Computed values

## substitutional Ru (Ni site) at the (011) twin boundary of NiSi in the MnP structure, number of solute atoms per unit GB area = 1.51 nm⁻²
r2SCAN results
min. Ru-Si interatomic distance, d_min: 2.28 Å
min. Ru-Ni interatomic distance, d_min: 2.70 Å
net atomic charge of the Ru solute from Bader analysis: -1.10 e
normal expansion relative to the clean grain boundary: 0.02 Å